DFT results

When unstrained AuMn (CsCl type, tetragonally distorted at room temperature, P4/mmm) is measured, the ordered moment is 4.6 μB (for Mn, extrapolated to 0 K).
Q: What does PBE give for AuMn in Pm-3m, No. 221 (under uniaxial strain of +0.5% in the [001] direction)?
A: The near-Fermi-level density of states (DOS, window half-width ≈ 0.4 eV) is 0.582 states/eV per atom, the maximum spin magnetic moment on a single atom is 3.926 Bohr magnetons, the energy relative to the unstrained structure is 0.005 meV/atom and the σ_uniaxial (tensile > 0) is 0.201 GPa.

Q: What does r2SCAN+D3(BJ) give for InPbSr in Pnma, No. 62?
A: The near-Fermi-level density of states (DOS, window half-width ≈ 0.4 eV) is 0.356 states/eV per atom.

As measured, MnPd (CuAuI type, P4/mmm) has an ordered moment of 4.4 μB (for Mn, 298 K, neutron diffraction).
Q: What does MS2 give for CuAu-I-type MnPd?
A: The near-Fermi-level density of states (DOS, window half-width ≈ 0.4 eV) is 0.385 states/eV per atom and the maximum spin magnetic moment on a single atom is 3.909 Bohr magnetons.

Q: What does PBEsol give for CGeSi8Sn6 in Cm, No. 8 (under uniaxial strain of +1.6% in the [001] direction)?
A: The near-Fermi-level density of states (DOS, window half-width ≈ 0.4 eV) is 0.219 states/eV per atom.

Q: What does PBE give for O4TaTi in I41md, No. 109?
A: The near-Fermi-level density of states (DOS, window half-width ≈ 0.4 eV) is 0.453 states/eV per atom, the spin polarization P close to the Fermi level is 63.67 %, the maximum spin magnetic moment on a single atom is 0.674 Bohr magnetons and the energy per atom referenced to the Cmc21 structure is -151.9 meV/atom.

Task: estimate the LDA result for ordered Hf0.5Zr0.5N in P3m1, No. 156.
Answer: near-Fermi-level density of states (DOS, window half-width ≈ 0.4 eV) 0.256 states/eV per atom

Q: What does PBEsol give for Ge2Ni5Pd3Si2 in P3m1, No. 156?
A: The near-Fermi-level density of states (DOS, window half-width ≈ 0.4 eV) is 0.467 states/eV per atom.

Task: estimate the PBEsol result for TaNb3Se8 in P2/m (+0.5% biaxial strain in the (100) plane).
Answer: near-Fermi-level density of states (DOS, window half-width ≈ 0.4 eV) 0.643 states/eV per atom, energy relative to the unstrained structure 0.418 meV/atom and average of the two in-plane principal stresses (tension taken as positive) 0.747 GPa